Simulation summary

TM gives orthorhombic TiCr<sub>3</sub> (space group Immm) a density of states within about 0.2 eV of the Fermi level of 0.856 states/eV per atom and a mean Fermi velocity of 3.366 10⁵ m/s.

GGA-PBEsol predicts that orthorhombic Au<sub>3</sub>Cu<sub>5</sub> (space group Cmmm) (-1.2% biaxial strain in the (001) plane) has a density of states within about 0.2 eV of the Fermi level of 0.308 states/eV per atom, an energy relative to the unstrained cell of 1.887 meV/atom and a mean in-plane stress, positive in tension of -1.843 GPa.